DFT results

optB88-vdW//r2SCAN+rVV10 run on bare Mo(110) surface, reaction Mo(NtBu)2(NMe2)2 → Mo(NtBu)(NMe2)2* + NtBu* (Mo(NtBu)2(NMe2)2 = bis(tert-butylimido)bis(dimethylamido)molybdenum) at a full inhibitor layer of acetic acid (bound by AcOH → C2H3O* + O* + ½ H2; 3.9 per nm²), A = 1.54 nm² per cell (remark: not checked against measurements; the inhibitors move aside, over an unknown barrier) finished: reaction energy (from the separated reactants to the adsorbed products) = -0.95 eV
optB88-vdW//rev-vdW-DF2 run on dissociation of adsorbed CH4 into adsorbed CH3 and H on Ru(0001) (remark: not checked against measurements) finished: reaction energy (each species adsorbed separately) = -0.31 eV